{"formula": "bare RuAl(110)", "case": "surface Al atom (bonded to 6 Ru and 3 Al, and to N of the adsorbate; 0.1 Å above the adsorbate-free surface's top heavy atom) beside reacted Sn(NMe2)4 (split into C6H18N3Sn (on Al and Ru) and C2H6N (on Al and Ru)), coverage 1.00 per nm²", "xc": "RPBE ΔSCF on r²SCAN+rVV10 geometries", "remark": "its lab check passed, but had no case like this; its calibration, in a metal, may not carry over; other products may be lower", "core-level Al 2p3/2 binding energy (from the Fermi level, calibrated to one measured line) [eV]": 72.14}
{"formula": "clean α-Al2O3(0001)", "case": "surface Al atom (bonded to 3 O, and to C of the adsorbate; 0.7 Å above the adsorbate-free surface's top heavy atom) beside reacted SiMe3F (split into C2H6FSi (on Al and O) and CH3 (on Al)), coverage 0.73 per nm²", "xc": "r²SCAN ΔSCF on r²SCAN+rVV10 geometries", "remark": "its lab check passed, but had no case like this; its calibration, in a metal, may not carry over; other products may be lower", "core-level Al 2p3/2 binding energy (from the vacuum level of the adsorbate-free surface, calibrated to one measured line) [eV]": 78.05}
{"formula": "bare AlN(10-10) surface", "case": "surface Al atom (bonded to 3 N, and to C of the adsorbate; level with the adsorbate-free surface's top heavy atom) beside intact adsorbed AlMe2Cl, coverage 1.08 per nm²", "xc": "HSE06 ΔSCF on r²SCAN+rVV10 geometries", "remark": "its lab check passed, but had no case like this; its calibration, in a metal, may not carry over; at best metastable, as a reacted form is lower", "core-level Al 2p3/2 binding energy (from the vacuum level of the adsorbate-free surface, calibrated to one measured line) [eV]": 78.20}
{"formula": "bare NiAl(110) surface", "case": "surface Al atom (bonded to 6 Ni and 2 Al, and to N of the adsorbate; 0.4 Å above the adsorbate-free surface's top heavy atom; one of 2 alike) beside intact adsorbed Zr(NMe2)4, coverage 1.08 per nm²", "xc": "r²SCAN ΔSCF on r²SCAN+rVV10 geometries", "remark": "its lab check passed, but had no case like this; its calibration, in a metal, may not carry over", "core-level Al 2p3/2 binding energy (from the Fermi level, calibrated to one measured line) [eV]": 72.61}
{"formula": "SiO2(101) (α-cristobalite, single SiOH: 4.9 nm⁻²)", "case": "Al atom (bonded to C, and to O of the surface) of intact adsorbed AlMe, coverage 0.61 per nm²", "xc": "r²SCAN ΔSCF on r²SCAN+rVV10 geometries", "remark": "its lab check passed, but had no case like this; its calibration, in a metal, may not carry over", "core-level Al 2p3/2 binding energy (from the vacuum level of the adsorbate-free surface, calibrated to one measured line) [eV]": 78.56}